At the r2SCAN level, tetragonal Ti4Ga2AlGe5 (I-4m2) shows a density of 6.27 g/cm³, an energy above competing phases of 26 meV/atom, a cohesive energy of 4.40 eV/atom and a states at Fermi level of 0.46 per eV per atom.
At the r2SCAN level, orthorhombic Ba4O3H2 (Cmce) shows a density of 5.25 g/cm³, an energy above competing phases of 32 meV/atom and a cohesive energy of 4.39 eV/atom.
According to r2SCAN, hexagonal LiYSi (P-62m) has a density of 3.40 g/cm³, an energy above competing phases of -68 meV/atom, a cohesive energy of 4.12 eV/atom and a states at Fermi level of 0.06 per eV per atom.
According to r2SCAN, rhombohedral Y16Hf15AsO56 (R-3m) has a density of 7.40 g/cm³, an energy above competing phases of 55 meV/atom and a cohesive energy of 7.41 eV/atom.
According to r2SCAN, tetragonal PtSnO4 (I41md) has a density of 9.10 g/cm³, an energy above competing phases of 18 meV/atom and a cohesive energy of 4.61 eV/atom.
According to r2SCAN, monoclinic Zn3Ta2O8 (C2/c) has a density of 7.16 g/cm³, an energy above competing phases of -1 meV/atom and a cohesive energy of 5.75 eV/atom.
According to PBEsol, orthorhombic Rh2Sn (Pnma) has a density of 11.60 g/cm³, an energy above competing phases of -6 meV/atom and a states at Fermi level of 1.01 per eV per atom.
According to r2SCAN, monoclinic Ni32Si32F (Cm) (NM calculation) has a density of 5.97 g/cm³, a cohesive energy of 5.06 eV/atom and a states at Fermi level of 0.269 per eV per atom.
At the r2SCAN level, trigonal Sc15MgC8 (P3m1) shows a density of 3.06 g/cm³, an energy above competing phases of 54 meV/atom, a cohesive energy of 5.64 eV/atom and a states at Fermi level of 0.29 per eV per atom.
According to r2SCAN+rVV10, Cr4ZnGaC2 (P-6m2) has a density of 6.80 g/cm³, an energy above competing phases of 43 meV/atom, a cohesive energy of 4.44 eV/atom and a states at Fermi level of 0.51 per eV per atom.
According to revTPSS, Sc5TiN6 (C2/m) has a density of 4.50 g/cm³ and a states at Fermi level of 0.14 per eV per atom.
At the r2SCAN+rVV10 level, orthorhombic Y2CuTe (Cmcm) shows a density of 6.06 g/cm³, an energy above competing phases of 44 meV/atom, a cohesive energy of 4.70 eV/atom and a states at Fermi level of 0.45 per eV per atom.
At the r2SCAN level, rhombohedral ordered Hf0.8Ti0.2N (R-3m) shows a density of 12.35 g/cm³, an energy above competing phases of 43 meV/atom, a cohesive energy of 7.34 eV/atom and a states at Fermi level of 0.33 per eV per atom.
At the r2SCAN level, monoclinic Nb18Si6C5S (C2/m) (NM calculation) shows a density of 7.25 g/cm³, a cohesive energy of 6.85 eV/atom and a states at Fermi level of 0.415 per eV per atom.
According to r2SCAN+rVV10, monoclinic Na2HfSe3 (C2/m) has a density of 5.49 g/cm³, an energy above competing phases of -130 meV/atom and a cohesive energy of 4.37 eV/atom.
At the r2SCAN level, MoGeSi (I4mm) shows a density of 7.67 g/cm³, an energy above competing phases of 58 meV/atom, a cohesive energy of 4.98 eV/atom and a states at Fermi level of 0.07 per eV per atom.
According to r2SCAN, orthorhombic MnFe6Co5 (Cmmm) has a density of 8.20 g/cm³, an energy above competing phases of 62 meV/atom, a cohesive energy of 4.71 eV/atom and a states at Fermi level of 0.46 per eV per atom.
According to r2SCAN+rVV10, cubic LiNi4Sb12 (Im-3) has a density of 7.28 g/cm³, an energy above competing phases of 51 meV/atom, a cohesive energy of 3.35 eV/atom and a states at Fermi level of 0.55 per eV per atom.
At the r2SCAN level, cubic V2MoRu (Fm-3m) shows a density of 9.02 g/cm³, an energy above competing phases of -25 meV/atom, a cohesive energy of 5.63 eV/atom and a states at Fermi level of 0.34 per eV per atom.
According to r2SCAN, alpha-BiB3O6 (C2) has a density of 4.93 g/cm³, an energy above competing phases of 12 meV/atom and a cohesive energy of 6.09 eV/atom. In experiments on it, the density is 4.896 g/cm³.
According to r2SCAN, rhombohedral Ag2TiTeO6 (R3) has a density of 6.15 g/cm³, an energy above competing phases of -3 meV/atom and a cohesive energy of 4.45 eV/atom.
According to r2SCAN+U+rVV10, rhombohedral Na3CuF6 (R-3) has a density of 3.23 g/cm³ and an energy above competing phases of 10 meV/atom.
According to r2SCAN+rVV10, hexagonal Dy10Sn3Sb3 (P-62m) has a density of 8.90 g/cm³, an energy above competing phases of -4 meV/atom and a states at Fermi level of 0.65 per eV per atom.
At the r2SCAN level, thortveitite-type Ca2As2O7 (C2/m) shows a density of 3.59 g/cm³, an energy above competing phases of 9 meV/atom and a cohesive energy of 4.98 eV/atom.
According to r2SCAN, trigonal ordered Ga0.5Al0.5N (P3m1) has a density of 4.75 g/cm³, an energy above competing phases of 9 meV/atom and a cohesive energy of 5.13 eV/atom.
At the r2SCAN+U+rVV10 level, monoclinic MgNbOF5·4H2O (P21) shows a density of 2.59 g/cm³ and an energy above competing phases of 4 meV/atom.
According to PBEsol, ZnZr8N4 (I4/m) has a density of 6.88 g/cm³, an energy above competing phases of 72 meV/atom and a states at Fermi level of 0.69 per eV per atom.
At the r2SCAN level, orthorhombic CuZn2InS4 (Pmn21) shows a density of 4.45 g/cm³, an energy above competing phases of 8 meV/atom and a cohesive energy of 3.42 eV/atom.
At the r2SCAN level, monoclinic Ti16C5N3 (Cm) shows a density of 4.67 g/cm³, an energy above competing phases of 34 meV/atom, a cohesive energy of 6.29 eV/atom and a states at Fermi level of 0.63 per eV per atom.
At the r2SCAN level, orthorhombic Mn5Rh6Al (Cmmm) shows a density of 9.18 g/cm³, an energy above competing phases of -2 meV/atom, a cohesive energy of 4.93 eV/atom and a states at Fermi level of 0.49 per eV per atom.
At the r2SCAN+rVV10 level, tetragonal Y5GeTe4 (I4/m) shows a density of 6.03 g/cm³, an energy above competing phases of 13 meV/atom, a cohesive energy of 5.12 eV/atom and a states at Fermi level of 0.46 per eV per atom.
At the r2SCAN+rVV10 level, tetragonal Cu3InTe4 (I-42m) shows a density of 6.27 g/cm³, an energy above competing phases of 6 meV/atom, a cohesive energy of 3.31 eV/atom and a states at Fermi level of 0.60 per eV per atom.